{"formula": "low-density a-InGaZnO4 model with ρ = 4.75 g·cm⁻³", "case": "O atom (neighbours In at 2.01 Å (which has 5 O), In at 2.09 Å (6 O), In at 2.11 Å (6 O)), quenched sample no. 6, free of defects, convolved with a 1 eV broadening function, energies calibrated on the observed peak of ZnO", "xc": "r2SCAN with half a core hole", "remark": "not checked against measurements; a learned potential made the glass", "absolute height of the 1st of 2 peaks in the oxygen K-edge absorption spectrum [Mb]": 1.22, "X-ray absorption cross-section σ at the 2nd of 2 O K-edge peaks [Mb]": 0.80}
{"formula": "non-crystalline Ga2O3", "case": "O atom (neighbours Ga at 1.81 Å (which has 4 O), Ga at 1.82 Å (5 O), Ga at 2.09 Å (6 O)), quenched sample no. 8, free of defects, convolved with a 1 eV broadening function, energies calibrated on the observed peak of ZnO", "xc": "r2SCAN with half a core hole", "remark": "not checked against measurements; a learned potential made the glass", "absolute height of the 1st of 3 peaks in the oxygen K-edge absorption spectrum [Mb]": 1.24, "X-ray absorption cross-section σ at the 2nd of 3 O K-edge peaks [Mb]": 0.83, "σ_peak (O K-edge XAS, peak 3 of 3) [Mb]": 0.77}
{"formula": "amorphous indium gallium oxide with an atomic In:Ga ratio of 1:1", "case": "O atom (of a hydroxyl; neighbours Ga at 1.88 Å (which has 4 O), In at 2.12 Å (6 O); H at 0.994 Å; 0.99 Å from the defect) at interstitial H (charge +1; as a hydroxyl; nearest metals Ga at 2.5 Å, In at 2.7 Å, In at 2.7 Å, Ga at 2.8 Å and In at 3.1 Å), spectrum broadened by 1 eV, photon energies calibrated using the experimental ZnO peak", "xc": "r2SCAN with a full core hole", "remark": "not checked against measurements; a learned potential made the glass", "absolute height of the 1st of 2 peaks in the oxygen K-edge absorption spectrum [Mb]": 0.91, "X-ray absorption cross-section σ at the 2nd of 2 O K-edge peaks [Mb]": 1.49}
{"formula": "amorphous phase of In-Ga-Zn-O with 1:4:1 cation stoichiometry", "case": "O atom (neighbours Ga at 1.80 Å (which has 4 O), Ga at 1.81 Å (4 O), Ga at 2.03 Å (6 O)), quenched sample no. 6, free of defects, convolved with a 1 eV broadening function, energies calibrated on the observed peak of ZnO", "xc": "LAK with a full core hole on r2SCAN geometries", "remark": "not checked against measurements; a learned potential made the glass", "absolute height of the 1st of 3 peaks in the oxygen K-edge absorption spectrum [Mb]": 1.38, "X-ray absorption cross-section σ at the 2nd of 3 O K-edge peaks [Mb]": 0.78, "σ_peak (O K-edge XAS, peak 3 of 3) [Mb]": 0.37}